Simulation summary

With DFT-HSE06, we obtain for H interstitial near the Si(110) interface with SiO₂ (0.0 Å into the Si from interface 2, bonded to 1 O at charge +1, bonded to 1 Si at charge -1) (remark: one site in one model) a net spin moment (charge state -1) of 0.00 μB, a length of the H atom's shortest bond, to Si (charge state -1) of 1.519 Å and an intrinsic atomic orbital (IAO) charge of the H atom (charge state -1) of -0.17 e.

With DFT-HSE06, we obtain for an O vacancy with 2 N in place of 2 O beside it near the interface of amorphous Al2O3 on amorphous InGaZnO4 (2.4 Å into the amorphous InGaZnO4 from interface 1) (remark: one site in one model; the defect moves or rebonds away from this site) a net spin moment (charge state 0) of 0.00 μB.

Calculations on a Si vacancy near the interface of SiO2 on 4H-SiC(11-20) (site coordinated to 4 C in the 4H-SiC layer, at a distance of 2.2 Å from interface 2) with DFT-HSE06 (remark: one site in one model; the defect moves or rebonds away from this site) yield a net spin moment (charge state -1) of 1 μB, a shortest distance across the vacancy, C-C (charge state -1) of 1.57 Å and a largest Hirshfeld spin of one atom, on C (charge state -1) of 0.48 μB.

Calculations on free-standing 2H-WSe₂ monolayer with Ni at the W site with DFT-HSE06 (remark: the spin is unsure; may be a broken-symmetry spin state; such sites, shapes and spins missed their lab check) yield a net spin moment (charge 0) of 0.0 μB.

With DFT-HSE06, we obtain for a vanadium-for-molybdenum substitution paired with an adjacent hydrogen adatom in free-standing 2H-phase monolayer MoTe₂ (remark: the same atoms are lower as another defect; such sites, shapes and spins missed their lab check) a net spin moment (charge +1) of 1 μB, a distance from the V atom to its nearest neighbour, Te (charge +1) of 2.64 Å, a Bader charge of the V atom (charge +1) of 1.07 e, a distance from the H atom to its nearest neighbour, Mo (charge +1) of 1.73 Å, a height of the H atom above the sheet's outer atomic plane (charge +1) of 0.03 Å and a Bader charge of the H atom (charge +1) of -0.21 e.

Calculations on Sb on N's site in free-standing monolayer h-BN with DFT-HSE06 (remark: such sites, shapes and spins missed their lab check) yield a net spin moment (charge +1) of 1 μB, a distance from the Sb atom to its nearest neighbour, B (charge +1) of 2.24 Å, a Bader charge of the Sb atom (charge +1) of 0.28 e, a net spin moment (charge 0) of 0.0 μB, a distance from the Sb atom to its nearest neighbour, B (charge 0) of 2.21 Å and a Bader charge of the Sb atom (charge 0) of 0.18 e.

With DFT-HSE06, we obtain for an O vacancy near the interface of amorphous SiO2 on amorphous InGaZnO4 (1.6 Å into the amorphous SiO2 from interface 1, at a site bonded to 2 Si + 1 Zn) (remark: one site in one model) a net spin moment (charge state +1) of 1 μB, a shortest distance across the vacancy, Si-Zn (charge state +1) of 2.99 Å and a largest Hirshfeld spin of one atom, on Si (charge state +1) of 0.33 μB.

With DFT-HSE06, we obtain for Zn substituting for Ga in free-standing monolayer GaS (remark: such sites, shapes and spins missed their lab check) a net spin moment (charge +1) of 0.0 μB, a distance from the Zn atom to its nearest neighbour, S (charge +1) of 2.24 Å, a Bader charge of the Zn atom (charge +1) of 0.94 e, a net spin moment (charge 0) of 1 μB, a distance from the Zn atom to its nearest neighbour, S (charge 0) of 2.30 Å and a Bader charge of the Zn atom (charge 0) of 0.79 e.

Calculations on an O dangling bond (backed by one Ge) near the interface of GeO2 on Ge(001) (model 2) (4.3 Å into the amorphous GeO2 from interface 2) with DFT-HSE06 (remark: one site in one model) yield a net spin moment (charge state -1) of 0.00 μB, a length of the O atom's shortest bond, to Ge (charge state -1) of 1.729 Å and an intrinsic atomic orbital (IAO) charge of the O atom (charge state -1) of -0.86 e.

With DFT-HSE06, we obtain for a Ga dangling bond (backed by three N) with added H near the interface of SiO2 on the polar faces of GaN (0.7 Å into the GaN from interface 1, the Ga face, (0001), of GaN against SiO2) (remark: one site in one model) a net spin moment (charge state 0) of 0.00 μB.

With DFT-HSE06, we obtain for V_O defect in the interface region of a-HfO₂ on a-InGaZn₄O₇ (2.0 Å from interface 2 in a-InGaZn₄O₇, coordinated by 1 Ga, 1 In and 2 Zn) (remark: one site in one model; the defect moves or rebonds away from this site) a net spin moment (charge state +2) of 0.00 μB and a shortest distance across the vacancy, Ga-Zn (charge state +2) of 3.08 Å.

With DFT-HSE06, we obtain for O vacancy close to the Si(001)/HfSiO₄ interface (0.4 Å inside amorphous HfSiO₄ from interface 1 between HfSiO₄ and the upper (001) surface of Si, site with 1 Hf + 1 Si coordination) (remark: one site in one model) a net spin moment (charge state 0) of 0.00 μB and a shortest distance across the vacancy, Si-Hf (charge state 0) of 2.79 Å.